First-principles data

Task: estimate the LDA result for a sheet of TiSSe in P3m1 (2 layers) (remark: doubtful).
Answer: work function 5.78 eV